{"compound": "ordered Cd₀.₅Zn₀.₅GeP₂", "space_group": "I4̄", "method": "GGA-PBEsol", "calculated lowest direct bandgap [eV]": 1.017}
{"compound": "Ba₃Mg₂Cu₂P₄", "space_group": "P3̄m1", "method": "HSE", "formation enthalpy [eV/atom]": -0.96}
{"compound": "ordered In₀.₂Ga₀.₄Al₀.₄P", "space_group": "Cm", "method": "PET-OMat-S (machine-learned potential)", "volume [A^3/atom]": 21.9}
{"compound": "NaBa₄B₃N₆", "space_group": "Im3̄m", "method": "r²SCAN", "orientation-averaged phonon thermal conductivity at 300 K [W m-1 K-1]": 2.234, "average κ_L at 300 K (isotopically pure) [W m-1 K-1]": 2.234}
{"compound": "SiSn", "space_group": "P63mc", "system": "-1.5% biaxial strain in the (0001) plane", "method": "GGA-PBEsol", "remark": "without LO-TO splitting", "maximum zone-center phonon frequency (no LO-TO splitting) [cm⁻¹]": 355}
{"compound": "MnNi₂Ga", "space_group": "Fm3̄m", "method": "GGA-PBEsol", "wavenumber of the lowest-lying optical phonon at the Brillouin zone centre (negative if imaginary) [cm⁻¹]": 171.5}
{"compound": "IrGe", "space_group": "P6₃/mmc", "method": "PET-OMAD-S (machine-learned potential)", "bulk modulus B [GPa]": 199}
{"compound": "FePdCu₂", "space_group": "P4mm", "system": "under uniaxial strain of +1% in the [100] direction", "method": "MACE-MPA-0 (machine-learned potential)", "E_strained − E_unstrained [meV per atom]": 0.576, "applied uniaxial stress (σ > 0 for tension) [GPa]": 1.396}